{"compound": "orthorhombic HfCoAl2 (001)", "space_group": "Cmcm, no. 63", "system": "9.9 Å thick", "method": "mBEEF", "remark": "doubtful: it includes the strain energy of another functional's geometry", "γ_surf [J/m^2]": 2.20}
{"compound": "Ge3C2", "space_group": "Imm2", "system": "(110) surface, 4.9 Å film", "method": "GGA-PBEsol", "γ_surf [J/m^2]": 1.64}
{"compound": "La2Ni2AsP", "space_group": "P-6m2", "system": "(11-20) surface, 6.1 Å film", "method": "GGA-PBEsol", "γ_surf [J/m^2]": 1.43}
{"compound": "hexagonal Al3AsSb2 (10-10)", "space_group": "P6_3mc, no. 186", "system": "7.3 Å thick", "method": "HSEsol", "remark": "doubtful: it includes the strain energy of another functional's geometry", "γ_surf [J/m^2]": 0.60}
{"compound": "monoclinic Ag4Zn2Ga5 (001)", "space_group": "C2/m, no. 12", "system": "12.6 Å thick", "method": "GGA-PBEsol", "γ_surf [J/m^2]": 1.01}
{"compound": "monoclinic Ba2SrReO6 (010)", "space_group": "C2/m, no. 12", "system": "11.9 Å thick", "method": "HSE03", "remark": "doubtful: it includes the strain energy of another functional's geometry", "γ_surf [J/m^2]": 0.78}
{"compound": "LaAuO", "space_group": "P4/nmm", "system": "(101) surface, 7.0 Å film", "method": "AM05", "remark": "doubtful: it includes the strain energy of another functional's geometry", "γ_surf [J/m^2]": 0.69}
{"compound": "CaSe2O5", "space_group": "C2/c", "system": "(001) surface, 5.4 Å film", "method": "HSE", "γ_surf [J/m^2]": 0.20}
{"compound": "hexagonal SrPd2In (10-10)", "space_group": "P6_3/mmc, no. 194", "system": "4.0 Å thick", "method": "GGA-PBEsol", "γ_surf [J/m^2]": 1.16}
{"compound": "monoclinic CoCu2Al4 (010)", "space_group": "Cm, no. 8", "system": "6.9 Å thick", "method": "GGA-PBEsol", "γ_surf [J/m^2]": 1.72}
{"compound": "Pd3AuBi6Sb2", "space_group": "R-3", "system": "(0001) surface, 4.0 Å film", "method": "SevenNet-0 (machine-learned potential)", "remark": "doubtful: the cells may differ in a second way, such as a distortion that only some of them made, so their differences needn't come from the stated change", "γ_surf [J/m^2]": 0.19}
{"compound": "tetragonal LaYSbO2 (100)", "space_group": "I4mm, no. 107", "system": "7.8 Å thick", "method": "HSE12", "remark": "doubtful: it includes the strain energy of another functional's geometry", "γ_surf [J/m^2]": 0.86}
{"compound": "monoclinic TaNi5 (100)", "space_group": "C2/m, no. 12", "system": "7.6 Å thick", "method": "PET-OMat-S (machine-learned potential)", "γ_surf [J/m^2]": 2.37}
{"compound": "monoclinic Ca2W2N5 (110)", "space_group": "C2/m, no. 12", "system": "14.0 Å thick", "method": "r²SCAN+SOC", "remark": "doubtful: it includes the strain energy of another functional's geometry", "γ_surf [J/m^2]": 1.26}
{"compound": "monoclinic ordered Cs0.2Rb0.8F (100)", "space_group": "C2/m, no. 12", "system": "17.4 Å thick", "method": "PET-MAD-S 1.6 (machine-learned potential)", "γ_surf [J/m^2]": 0.52}
{"compound": "ScZrRu2", "space_group": "Fm-3m", "system": "(110) surface, 4.5 Å film", "method": "r²SCAN", "γ_surf [J/m^2]": 2.18}
{"compound": "In3Te", "space_group": "Pnma", "system": "(110) surface, 8.8 Å film", "method": "HSE", "remark": "doubtful: it includes the strain energy of another functional's geometry", "γ_surf [J/m^2]": 0.23}
{"compound": "tetragonal MnAu4Ag (110)", "space_group": "P4/mmm, no. 123", "system": "9.5 Å thick", "method": "MACE-MPA-0 (machine-learned potential)", "remark": "not the ground state", "γ_surf [J/m^2]": 0.70}
{"compound": "BaCu", "space_group": "R-3m", "system": "(11-20) surface, 4.4 Å film", "method": "SG4", "remark": "doubtful: it includes the strain energy of another functional's geometry", "γ_surf [J/m^2]": 0.57}
{"compound": "tetragonal Ta5W (101)", "space_group": "P4/mmm, no. 123", "system": "12.4 Å thick", "method": "vdW-DF3-opt1", "remark": "doubtful: it includes the strain energy of another functional's geometry", "γ_surf [J/m^2]": 3.10}
{"compound": "triclinic ordered Zr0.5Ti0.5Si2 (010)", "space_group": "P-1, no. 2", "system": "10.0 Å thick", "method": "GGA-PBEsol", "γ_surf [J/m^2]": 1.87}
{"compound": "tetragonal FeCo2Ni (110)", "space_group": "P4mm, no. 99", "system": "3.5 Å thick", "method": "HISS", "remark": "doubtful: it includes the strain energy of another functional's geometry", "γ_surf [J/m^2]": 1.57}
{"compound": "AuAl8", "space_group": "I4/mmm", "system": "(001) surface, 8.0 Å film", "method": "r²SCAN+rVV10", "remark": "doubtful: it includes the strain energy of another functional's geometry", "γ_surf [J/m^2]": 1.25}
{"compound": "tetragonal LaRhAsF (101)", "space_group": "P4/nmm, no. 129", "system": "10.9 Å thick", "method": "HSE", "remark": "doubtful: it includes the strain energy of another functional's geometry", "γ_surf [J/m^2]": 1.04}